Computed values

Crystal; Space group; System; Theory; Bulk modulus [GPa]
YAuZn2Ge; I4mm; -; PET-OMat-S (machine-learned potential); 85
YInSe2; R3m; -; DFT-PBEsol; 41
LaYCu2O4; P-3m1; 1 + 1 superlattice; SevenNet-l3i5 (machine-learned potential); 107
TaPt2; Immm; -; PET-OMat-S (machine-learned potential); 246
L12 Cu3Pt; -; -; DFT-r2SCAN; 189
AlB4N5; R3m; -; DFT-PBEsol; 323
TiW2CN2; P3m1; -; DFT-PBEsol; 349
BaCu2B2; I4/mmm; -; DFT-PBEsol; 77
ordered TaW0.5Mo0.5P2; Pmm2; -; DFT-PBEsol; 230
MgTaPd6; P4/mmm; -; DFT-PBEsol; 184
TaSi3C4; P3m1; -; DFT-PBEsol; 215
Al5P3BiSb; R3m; -; PET-OMat-S (machine-learned potential); 60